Calculated properties

Pb₈HgAu (C222) by DFT-PBEsol (remark: doubtful) => DOS(EF) 0.437 states/eV per atom
TaSiGeC (R3m) by LAK => DOS(EF) 0.321 states/eV per atom, average electron speed at the Fermi level 6.378 10⁵ m/s
Fe₅Pt (Cmmm) by DFT-PBEsol => DOS(EF) 0.593 states/eV per atom, spin polarization P close to the Fermi level -52.37 %, largest on-site spin moment 2.712 μ_B
Cr₂ZrN₃ (Immm) by DFT-PBE => DOS(EF) 0.217 states/eV per atom, spin polarization P close to the Fermi level -28.42 %, largest on-site spin moment 2.564 μ_B